First-principles data

a-SiO2 (4.1 OH/nm²), band of the bend of OH bonded to Si (mixed with the motion of the slab's own bonds; the 3rd highest in wavenumber of 3 such; one mode per cell) at the reacting site before the step O-H* + Hf(NEtMe)4 → O-Hf(NEtMe)3* + HNEtMe, supercell cross-section 1.5 nm² / rev-vdW-DF2 (remark: such values missed their lab check in r2SCAN+rVV10; one small patch, and a learned potential made the glass; less sure, as it couples to atoms that were held) / harmonic frequency ω: 818 cm-1
OH adsorbed on bare monoclinic ZrO2(001), coverage 0.93 per nm², intact / r²SCAN+rVV10 (remark: not checked against measurements; the surface is metastable, as it has a lower form; a bond of the surface opens) / binding energy to the surface (negative if bound): -2.53 eV
the aqueous cleavage of the Hf-O bond of Hf(OH)3-OHf(OH)3 (a cluster model of HfO2) by acid hydrolysis with H3O⁺, 4 further explicit waters, etchant at 1 mol/L, hydrolysis / LC-ωPBE-D3(BJ)/SMD//B3LYP-D4 (remark: this method missed its lab check; includes the metal's uptake of water; the metal may hold too few waters; forms with a further bridge, which can be much lower, were left out) / Gibbs free energy of the reactant complex relative to the separated reactants at 25 °C: -149.3 kJ mol⁻¹ / ΔG_TS relative to the free reactants for Hf–O bond scission at 25 °C: -89.7 kJ mol⁻¹ / ΔG(separated reactants → product complex) at 25 °C: -129.7 kJ mol⁻¹
single Ir adatom on fluorinated α-Al2O3(0001), with 15.3 bridging F per nm², without surface reaction / rev-vdW-DF2 (remark: the same calculation in r2SCAN+rVV10 missed its lab check) / single-atom adsorption strength relative to the gas-phase atom (higher = more strongly bound): 0.17 eV